Calculated properties

Hf3PTe3 (P21/m), neutral Te vacancy (3-fold site), 28-atom cell / r2SCAN / average outward relaxation of the first-neighbor shell around the defect: -0.055 Å / largest displacement of a host atom: 0.092 Å
orthorhombic Sc$_{5}$Co$_{2}$As (Fmmm, No. 69), neutral vacancy on the Sc sublattice (V$_\text{Sc}$) (9-fold site), 32-atom cell / r2SCAN / average outward relaxation of the first-neighbor shell around the defect: -0.085 Å / largest displacement of a host atom: 0.690 Å
orthorhombic La$_{2}$AsSe (Pmmn, No. 59), neutral vacancy on the As sublattice (V$_\text{As}$), 32-atom cell / r2SCAN / average outward relaxation of the first-neighbor shell around the defect: 0.069 Å / largest displacement of a host atom: 0.072 Å
trigonal SnGe$_{2}$Si$_{5}$ (P3m1, No. 156), neutral vacancy on the Sn sublattice (V$_\text{Sn}$) (next to 3 Ge and 1 Si), 48-atom cell / r2SCAN / average outward relaxation of the first-neighbor shell around the defect: -0.520 Å / largest displacement of a host atom: 0.634 Å
trigonal CdHgZnTe$_{3}$ (P3m1, No. 156), neutral vacancy on the Te sublattice (V$_\text{Te}$) (site 6 of 6), 36-atom cell / HSE06 / average outward relaxation of the first-neighbor shell around the defect: -0.411 Å / largest displacement of a host atom: 0.711 Å
ZrTa2MoS8 (Pmm2), neutral S vacancy (next to 1 Ta and 2 Zr), 24-atom cell / r2SCAN+rVV10 / average outward relaxation of the first-neighbor shell around the defect: 0.196 Å / largest displacement of a host atom: 0.429 Å
Pb2CdSe2Te (Immm), neutral Te vacancy, 30-atom cell / r2SCAN / average outward relaxation of the first-neighbor shell around the defect: -0.091 Å / largest displacement of a host atom: 0.274 Å
MgIr2O6 (P42/mnm), neutral Mg vacancy, 36-atom cell / r2SCAN / average outward relaxation of the first-neighbor shell around the defect: 0.088 Å / largest displacement of a host atom: 0.123 Å
rhombohedral InGa$_{3}$PAs$_{3}$ (R3m, No. 160), neutral antisite As on the P sublattice (As$_\text{P}$), 32-atom cell / r2SCAN / average outward relaxation of the first-neighbor shell around the defect: 0.053 Å / largest displacement of a host atom: 0.067 Å
Te-I, neutral vacancy (V$_\text{Te}$), 27-atom cell / PBEsol / average outward relaxation of the first-neighbor shell around the defect: -0.143 Å / largest displacement of a host atom: 0.190 Å
MnCu2TeO6 (R3), neutral Mn-on-Cu antisite (6-fold site), 40-atom cell / PBEsol / average outward relaxation of the first-neighbor shell around the defect: -0.153 Å / largest displacement of a host atom: 0.265 Å
tetragonal Co$_{3}$Cu (P4/mmm, No. 123), neutral vacancy on the Co sublattice (V$_\text{Co}$) (next to 12 Co), 32-atom cell / PBEsol / average outward relaxation of the first-neighbor shell around the defect: -0.040 Å / largest displacement of a host atom: 0.055 Å
Cu2InGaO4 (P-3m1), neutral Cu vacancy, 32-atom cell / r2SCAN / average outward relaxation of the first-neighbor shell around the defect: 0.063 Å / largest displacement of a host atom: 0.082 Å
rhombohedral perovskite LaCuO$_{3}$, neutral antisite La on the Cu sublattice (La$_\text{Cu}$), 40-atom cell / r2SCAN / average outward relaxation of the first-neighbor shell around the defect: 0.245 Å / largest displacement of a host atom: 0.328 Å
tetragonal Zn$_{2}$SnSiN$_{4}$ (I-4, No. 82), neutral antisite Sn on the Zn sublattice (Sn$_\text{Zn}$) (site 1 of 2), 40-atom cell / r2SCAN / average outward relaxation of the first-neighbor shell around the defect: 0.141 Å / largest displacement of a host atom: 0.146 Å
cubic Hf$_{2}$Ru$_{6}$C (Fm-3m, No. 225), neutral antisite Ru on the Hf sublattice (Ru$_\text{Hf}$), 36-atom cell / r2SCAN / average outward relaxation of the first-neighbor shell around the defect: -0.081 Å / largest displacement of a host atom: 0.081 Å
Sr2HfPtO6 (C2/m), neutral Pt-on-Sr antisite, 30-atom cell / HSE06 / average outward relaxation of the first-neighbor shell around the defect: -0.267 Å / largest displacement of a host atom: 0.324 Å
cubic V$_{15}$Rh (Pm-3m, No. 221), neutral vacancy on the vanadium sublattice (v$_\text{V}$) (site 1 of 4), 32-atom cell / r2SCAN / average outward relaxation of the first-neighbor shell around the defect: -0.188 Å / largest displacement of a host atom: 0.188 Å
orthorhombic PbHgZn$_{2}$Te$_{4}$ (Pmm2, No. 25), neutral vacancy on the Te sublattice (V$_\text{Te}$) (next to 2 Hg and 2 Zn), 32-atom cell / HSE06 / average outward relaxation of the first-neighbor shell around the defect: 0.044 Å / largest displacement of a host atom: 0.882 Å
trigonal SnGeSeTe (P3m1, No. 156), neutral vacancy on the Te sublattice (V$_\text{Te}$) (site 1 of 3), 48-atom cell / r2SCAN / average outward relaxation of the first-neighbor shell around the defect: -0.162 Å / largest displacement of a host atom: 0.277 Å
orthorhombic Cu$_{6}$InSi (Pmm2, No. 25), neutral vacancy on the Cu sublattice (V$_\text{Cu}$) (site 3 of 4), 32-atom cell / r2SCAN / average outward relaxation of the first-neighbor shell around the defect: -0.034 Å / largest displacement of a host atom: 0.190 Å
tetragonal Y$_{2}$In$_{3}$Al$_{3}$N$_{8}$ (P-4, No. 81), neutral vacancy on the Al sublattice (V$_\text{Al}$) (site 1 of 2), 32-atom cell / r2SCAN / average outward relaxation of the first-neighbor shell around the defect: 0.292 Å / largest displacement of a host atom: 0.351 Å
TaNb4Se2S2 (C2/m), neutral Ta-on-Se antisite, 27-atom cell / r2SCAN / average outward relaxation of the first-neighbor shell around the defect: -0.003 Å / largest displacement of a host atom: 0.127 Å
orthorhombic YIrSi (Pnma, No. 62), neutral vacancy on the Si sublattice (V$_\text{Si}$), 24-atom cell / r2SCAN / average outward relaxation of the first-neighbor shell around the defect: 0.220 Å / largest displacement of a host atom: 0.255 Å
tetragonal SrIrGe$_{3}$ (I4mm, No. 107), neutral vacancy on the Sr sublattice (V$_\text{Sr}$), 25-atom cell / r2SCAN / average outward relaxation of the first-neighbor shell around the defect: -0.069 Å / largest displacement of a host atom: 0.161 Å
WPdNi4 (F-43m), neutral Ni-on-Pd antisite, 24-atom cell / r2SCAN / average outward relaxation of the first-neighbor shell around the defect: -0.027 Å / largest displacement of a host atom: 0.052 Å
triclinic Ba$_{3}$MgAg$_{3}$ (P-1, No. 2), neutral vacancy on the Mg sublattice (V$_\text{Mg}$), 28-atom cell / r2SCAN / average outward relaxation of the first-neighbor shell around the defect: 0.161 Å / largest displacement of a host atom: 0.333 Å
hexagonal Rh$_{5}$Pt (P-62m, No. 189), neutral antisite Rh on the Pt sublattice (Rh$_\text{Pt}$), 36-atom cell / r2SCAN / average outward relaxation of the first-neighbor shell around the defect: -0.020 Å / largest displacement of a host atom: 0.021 Å
hexagonal Sc$_{4}$InC$_{2}$S (P-6m2, No. 187), neutral antisite S on the In sublattice (S$_\text{In}$), 32-atom cell / r2SCAN / average outward relaxation of the first-neighbor shell around the defect: -0.013 Å / largest displacement of a host atom: 0.054 Å
trigonal CdZn$_{3}$S$_{2}$Te$_{2}$ (P3m1, No. 156), neutral vacancy on the S sublattice (V$_\text{S}$) (next to 3 Cd and 1 Zn), 32-atom cell / r2SCAN / average outward relaxation of the first-neighbor shell around the defect: -0.340 Å / largest displacement of a host atom: 0.387 Å
tetragonal CaAu$_{2}$GaGe (P4/nmm, No. 129), neutral vacancy on the Ge sublattice (V$_\text{Ge}$), 30-atom cell / r2SCAN / average outward relaxation of the first-neighbor shell around the defect: -0.098 Å / largest displacement of a host atom: 0.145 Å
monoclinic Ca$_{2}$HfZrSb$_{4}$ (P2/m, No. 10), neutral antisite Hf on the Zr sublattice (Hf$_\text{Zr}$), 32-atom cell / r2SCAN / average outward relaxation of the first-neighbor shell around the defect: -0.020 Å / largest displacement of a host atom: 0.021 Å